Crystal	Case	Functional	Remark	Result
hydroxylated (0001) surface of wurtzite ZnO with 5.6 bridging OH groups per nm²	surface O atom (bonded to Zn, and to C of the adsorbate; accepting an H bond from O; 0.6 Å above the adsorbate-free surface's top heavy atom) beside intact adsorbed hexafluoroacetylacetone (enol), 0.92 nm⁻² coverage	r²SCAN ΔSCF on r²SCAN+rVV10 geometries	its lab check passed, but had no case like this; the slab has an unscreened polarization field; a bond of the surface opens	relaxation contribution to the O 1s chemical shift with respect to the substrate peak 1.06 eV
model 2 of an amorphous SiO2 film on amorphous InGaZnO4	O atom (bonded to 2 Si at 1.62 to 1.64 Å and 1 In at 2.48 Å; 5.0 Å from the defect's centre; 0.5 Å into the amorphous SiO2 from the interface) at an O vacancy (charge 0; 2.9 Å into the amorphous SiO2 from the interface) in a stack	PBEsol ΔSCF on HSE06 geometries	atoms' shifts narrowly missed their lab check; one small model of the interface; includes a wider rearrangement of the stack; atoms move off their sites; the carrier is trapped on other atoms nearby	final-state contribution to the O 1s core-level shift relative to the same atom without the defect 0.68 eV